Computed values

SevenNet-0 (machine-learned potential) predicts that a neutral vacant zinc site in As1 Gd1 O1 Zn1 in P4/nmm, No. 129 (32-atom cell, from the pure elements) has an E_form of 0.9 eV. GGA-PBEsol predicts that a neutral vacant indium site (next to 3 P and 1 Sb) in Al3 In3 P4 Sb2 in P1, No. 1 (48-atom cell, from the pure elements) (remark: doubtful) has an E_form of 1.8 eV. rVV10 gives a neutral vacant sulfur site (site 3 of 3) in Nb1 S3 Te1 W1 in Pm, No. 6 (36-atom cell, from the pure elements) an E_form of 3.2 eV. GGA-PBEsol predicts that a neutral vacant copper site in a sheet of copper(III) fluoride (32-atom cell, F-rich) (remark: doubtful: two programs disagree under PBEsol) has an E_form of 1.2 eV. MACE-MPA-0 (machine-learned potential) predicts that neutral antisite gold on the zinc sublattice (site 3 of 3) in Au3 Ba2 Pd1 Zn4 in P-4m2, No. 115 (30-atom cell, from the pure elements) has an E_form of 0.0 eV. r²SCAN gives a neutral vacant aluminum site (next to 1 P and 3 Sb) in Al1 Ga1 P1 Sb1 in P3m1, No. 156 (48-atom cell, from the pure elements) (remark: doubtful) an E_form of 2.4 eV. vdW-DF gives a neutral vacant sulfur site in ordered ZrS0.4Se1.6 in C2/m, No. 12 (30-atom cell, from the pure elements) (remark: doubtful: it includes the strain energy of another functional's geometry) an E_form of 3.7 eV. HSE predicts that a neutral Mg interstitial in Mg7Sc in Fm-3m (64-atom cell, Sc-rich) (remark: doubtful: it includes the strain energy of another functional's geometry) has an E_form of 1.6 eV. GGA-PBEsol gives a neutral Hg vacancy (site 2 of 6) in Hg6SSe5 in Cm (24-atom cell, from the pure elements) an E_form of 1.9 eV. PET-OMat-S (machine-learned potential) predicts that a neutral vacant tin site in ordered Sn0.25Ge0.75 in Cmcm, No. 63 (32-atom cell, Ge-rich) has an E_form of 2.4 eV. r2SCAN+D3(BJ) predicts that a neutral nitrogen interstitial defect in Al4 Ta1 Ti1 in I-4m2, No. 119 (24-atom cell, from the pure elements) has an E_form of -0.9 eV. GGA-PBEsol gives a neutral vacant cerium site in Ce1 Ni2 Si2 in I4/mmm, No. 139 (25-atom cell, from the pure elements) an E_form of 4.8 eV. MS-PBEl gives a neutral vacant tungsten site in Nb6 W1 Zn1 in I4/mmm, No. 139 (32-atom cell, from the pure elements) (remark: doubtful: it includes the strain energy of another functional's geometry) an E_form of 2.3 eV. r2SCAN+rVV10 predicts that a neutral vacant chlorine site in Cl6 Cs2 Mn1 Tl1 in Fm-3m, No. 225 (40-atom cell, from the pure elements) has an E_form of 1.4 eV. GGA-PBEsol gives a neutral Mg vacancy (4-fold site) in Mg5Ga4Al4 in P-1 (26-atom cell, from the pure elements) an E_form of 1.2 eV. r2SCAN+SOC predicts that a neutral Au-on-Ag antisite in Au4AgCu2 in Pbam (28-atom cell, from the pure elements) (remark: doubtful: it includes the strain energy of another functional's geometry) has an E_form of 0.0 eV. HSE gives a neutral vacant oxygen site (site 2 of 3) in F1 Mo1 O4 Sc1 in C2/m, No. 12 (28-atom cell, from the pure elements) an E_form of 5.2 eV. SevenNet-0 (machine-learned potential) predicts that a neutral Al-on-Sb antisite in Al6P2As3Sb in Pm (72-atom cell, from the pure elements) has an E_form of 1.5 eV. SCAN gives neutral antisite indium on the magnesium sublattice (site 3 of 5) in Bi1 In1 Mg14 in P4/mmm, No. 123 (32-atom cell, from the pure elements) (remark: doubtful: it includes the strain energy of another functional's geometry) an E_form of -0.1 eV. GGA-PBEsol predicts that a neutral Al vacancy in RuCoNi2Al4 in P4/mmm (32-atom cell, from the pure elements) has an E_form of 3.1 eV. HSE predicts that a neutral Rh-on-Si antisite in EuRhAl4Si2 in P4/mmm (32-atom cell, from the pure elements) (remark: doubtful: it includes the strain energy of another functional's geometry) has an E_form of -1.4 eV. PET-OMat-S (machine-learned potential) predicts that a neutral boron interstitial defect in Au4 Bi1 In10 in P-1, No. 2 (30-atom cell, from the pure elements) has an E_form of 2.4 eV. PBEsol+D3 predicts that a neutral vacant sulfur site in Cd1 Mg1 S1 Te1 in I212121, No. 24 (32-atom cell, from the pure elements) has an E_form of 3.2 eV. PET-OMat-S (machine-learned potential) predicts that neutral antisite sodium on the zirconium sublattice in Mg1 Na2 Se4 Zr1 in P2/m, No. 10 (32-atom cell, from the pure elements) has an E_form of 4.4 eV.